First-principles data

[r²SCAN+rVV10] polar o-phase (Pca21) HfO2 (011) film with 4 layers of metal ions and vacuum on both sides, polar axis c, with 3 H2O taken up on each face and 1 × (H⁺ taken off on the positive face and H⁺ added on the negative face) per 37 Å² cell (remark: the same calculation in HSE06 missed its lab check; some molecules are loosely bound and turn easily; sensitive to the arrangement of H; the k-mesh can miss a band edge): ionisation energy from the bulk band edge (polarisation's positive face) = 6.62 eV, bulk-based ionization potential (IP) of the negative polar face = 6.75 eV
[HSE06-D3(BJ)//r²SCAN+rVV10 with a ωB97M-V cluster correction] α-cristobalite SiO2(101) surface with 4.9 single silanols/nm², etch step (*O)3Si(SH) + HCl(g) → (*O)2SiCl(SH) + *OH (HCl breaking the Si-O back bond), 1.63 nm² cell (remark: r2SCAN+rVV10 missed its lab check on barriers): activation barrier relative to the adsorbed reactants = 1.83 eV, transition-state energy relative to the separated reactants = 1.39 eV, Ea,rev = 0.43 eV
[PBEsol ΔSCF on r²SCAN+rVV10 geometries] clean (0001)-oriented α-Al2O3 surface, C atom (bonded to 3 H and Pt; one of 3 alike) of intact adsorbed Pt(MeCp)Me3, coverage 0.73 per nm² (remark: not checked against measurements): core-level C 1s binding-energy shift (relative to C bonded to 3 H and Pt in gaseous Pt(MeCp)Me3) = 0.10 eV
[HSE06-D3(BJ)//r²SCAN+rVV10] step-and-terrace 4H-SiC(0001) surface, H-covered, with a step height of one bilayer, reaction H* + H* → H2(g) (recombinative desorption) at an atom of a step's edge and a top atom bonded to it (C-H and Si-H), 2.62 nm² cell (remark: r2SCAN+rVV10 missed its lab check on barriers): ΔE‡ = 3.46 eV, Ea,rev (from adsorbed products) = 0.50 eV